First-principles data

r²SCAN on r²SCAN+rVV10 geometries run on bare Si(111), with adatoms and rest atoms (2×2), C atom (bonded to 3 H and Si; C-Si 1.87 Å) of intact adsorbed SiMe3(NMe2), coverage 0.65 per nm² (remark: the real surface's full reconstruction is left out) finished: Bader charge on C in the ground state = -0.73 e, final-state Bader charge of C, including the core-hole charge = -1.40 e, number of electrons gained by the adsorbate on core-hole formation from Bader analysis, which overestimates the charge transfer = 0.14
PBEsol ΔSCF on r²SCAN+rVV10 geometries run on hydroxylated α-cristobalite SiO2(101) (single silanols, 4.9 OH/nm²), C atom (in C7H17HfN2O2; bonded to H and 2 O) of the adsorbed product of the step O-Hf(NEtMe)3* + HCOOH → O-Hf(NEtMe)2(O2CH)* + HNEtMe (earlier: Hf(NEtMe)4 binds at O-H and loses NEtMe as HNEtMe), surface coverage 0.61 nm⁻² (remark: not checked against measurements; the product may have lower forms; less sure, as electrons probably drifted into a level that the hole pulls down) finished: C 1s core-level shift relative to C bonded to H and 2 O in gas-phase HCOOH = -1.48 eV
rev-vdW-DF2 run on AlH(CH3)(ads) on Ni2Al3(10-11) with Al termination (remark: this method missed its lab check) finished: formation energy relative to Al(s) and CH4(g) = -0.33 eV
r²SCAN+rVV10 run on bare (110) face of GaAs, Ti atom (bonded to 4 N, and to As of the surface) of intact adsorbed Ti(NMe2)4, surface coverage 0.74 nm⁻² finished: minimum Ti–N bond length = 1.88 angstrom, largest bond length d(Ti–N) = 2.14 angstrom, distance from adsorbate Ti to the bonded surface As atom = 2.87 angstrom, height above the topmost non-hydrogen atom of the adsorbate-free surface = 2.3 angstrom
ωB97X-D3(BJ) run on transition state for the gas-phase ligand-exchange reaction NbBr5 + BCl3 → NbBr4Cl + BBrCl2, reaction step 2 of 2 on the singlet potential energy surface finished: Nb–Br distance (bond broken in the reaction) = 2.84 angstrom, Mayer bond order of the reaction's scissile Nb–Br bond = 0.46, B–Cl distance (bond broken in the reaction) = 2.43 angstrom, Mayer bond order of the reaction's scissile B–Cl bond = 0.31, r_Nb–Cl (bond formed during the reaction) = 2.40 angstrom, bond order (Mayer) of the Nb–Cl bond formed on going from reactants to products = 0.89
rev-vdW-DF2 run on reaction O2* → 2 O* on Ir(111) precovered with 1.9 hfac per nm², 1.61 nm² cell, hfac: hexafluoroacetylacetonate (remark: this method missed its lab check on clean surfaces' barriers; any barrier to entering the layer is left out) finished: saddle-point energy with respect to the gaseous reactant = -1.34 eV
r2SCAN meta-GGA run on indium at the Σ13 (31-40)[0001] symmetric tilt boundary of hexagonal close-packed Ru, on the Ru site under the strongest compression, 1 solute/0.83 nm² (remark: this method missed its lab check) finished: segregation energy relative to a substitutional site in bulk Ru (negative = favorable segregation) = -0.25 eV
r²SCAN+rVV10 run on (0001) surface of GaN, hydrogen-terminated away from the reaction site, reaction SiH2Cl2(g) + NH2* → NH(SiH2Cl)* + HCl(g) (exchange with a surface group; the molecule's Si atom gives one of its own H atoms to the leaving group, and takes the surface's) at a surface Ga atom, θ_H = 0.75 ML, neighbouring Ga site occupied by H, cell area 1.05 nm² (remark: not checked against measurements; a barrierless path may exist; a higher saddle may lie on the way; other bonds change too; the products lie above the transition state; the saddle covers only a later part of the step; the surface rearranged as it relaxed) finished: E_a (relative to the path's starting point) = 1.67 eV, relative energy of the transition state (zero = separated reactants) = -0.49 eV
HSE06 hybrid DFT run on interstitial O near the interface of SiO2 on Si3N4, 1.4 Å into the amorphous Si3N4 from interface 2, bonded to 2 Si at charge +2, bonded to 2 Si at charge -2 (remark: one site in one model; a metastable level; its depth differs with its charge; this method missed its lab check; includes rebonding) finished: mass-weighted structural difference between the equilibrium geometries in charge states 0 and -1 = 16.7 amu^½ Å
transition-state theory on ωB97M-V//r²SCAN+rVV10 run on fluorinated α-Al2O3(0001), with 10.2 F per nm², ligand transfer F* + GaCl3 → Cl* + GaFCl2, which hands Cl to a top Al atom (originally bonded to 2 O and 2 F), 1.37 nm² cell (remark: r2SCAN+rVV10 missed its lab check on barriers; a higher saddle may lie on the way; the products lie above the transition state; the starting site has a lower form) finished: log10 of the rate constant (s⁻¹) from the adsorbed state at 150 °C = 7.4, log10 of the rate constant (s⁻¹) from the adsorbed state at 250 °C = 8.3, log10 of the rate constant (s⁻¹) from the adsorbed state at 350 °C = 9.0
r²SCAN on HSE06 geometries run on rutile tin(IV) oxide, tin-site molybdenum (Mo_Sn), charge 0, spin 1, about C2h symmetry, nucleus: O with 1 Mo at 2.01 Å and 2 Sn at 2.09 Å, 2.01 Å from the atom with the most spin, mean of 2 alike (remark: in a test radical the isotropic part was over 25% off the all-electron value) finished: ¹⁷O Fermi contact term = 1.85 MHz, A_dip(¹⁷O) (A∥ = A_iso + 2A_dip) = 1.76 MHz
RPBE on rescaled r²SCAN geometries run on one chlorine atom introduced into the amorphous Ta75Si25 structure, in one cell, at the highest saddle of the easiest endless path, with nearby atoms Ta 2.31, Si 2.52, Ta 2.54, Ta 2.68, Ta 2.71 Å away, without zero-point energy (remark: not checked against measurements; for H in metallic glasses such barriers are mostly above the measured ones; a learned potential made the glass) finished: overall activation barrier per atom for permeation from Cl2 in the gas phase = 3.46 eV